Co2PdRh3 (Cmcm); DFT-r2SCAN; saturation magnetisation μ_0M_s: 1.03 T; Fermi-level spin polarization: -20 %
FeRu2Ta (P4/mmm); DFT-r2SCAN; Drude plasma energy ħΩ_p: 3.79 eV; r.m.s. Fermi speed: 5.43 ×10⁵ m/s; resistivity–mean free path product (ρλ): 19.3 ×10⁻¹⁶ Ω m²; minimum plasma frequency: 2.60 eV; plasma frequency along the direction where it is highest: 4.27 eV; figure of merit ρλ along the optimal transport axis: 14.7 ×10⁻¹⁶ Ω m²
Er2Ni2Pb (Cmmm); DFT-r2SCAN; V_zz(Ni): 6.55 ×10²¹ V/m²; EFG asymmetry parameter η at the Ni site: 0.05; modulus of the nickel nuclear quadrupole coupling e²Qq/h: 25.7 MHz; Ni NQR frequency ν_NQR (highest line): 12.8 MHz; V_zz(Pb): -25.7 ×10²¹ V/m²; EFG asymmetry parameter η at the Pb site: 0.67
VRh2Pt4 (C2/m); DFT-r2SCAN; 3d-projected electron count per V site in the occupied bands: 3.7; occupied V 3d band centre relative to E_F: -2.41 eV; 4d-projected electron count per Rh site in the occupied bands: 8.2; occupied Rh 4d band centre relative to E_F: -2.95 eV; 5d-projected electron count per Pt site in the occupied bands: 8.9; occupied Pt 5d band centre relative to E_F: -3.80 eV
CaFeO6Te (P-31c); r²SCAN+U; valence-band effective DOS at 300 K: 1.3e+20 per cm³; ΔE to next VB (same spin): 0.00 eV; energy spacing ΔE between the α- and β-spin valence-band tops: 0.77 eV
C4Cl4O2S (C2/c); r²SCAN+rVV10; energy above the convex hull: 307 meV per atom; cohesive energy per atom: 4.31 eV atom⁻¹; calculated density: 2.06 g/cm3
CoCrO4 (Pnma); r²SCAN+U; net magnetization: 0.00 Bohr magnetons per atom
In2Li2MgPd2 (R-3m); DFT-r2SCAN; Pd 4d PDOS at E_F (states/eV/Pd atom): 0.16; In 5s PDOS at E_F (states/eV/In atom): 0.075; In 5p PDOS at E_F (states/eV/In atom): 0.55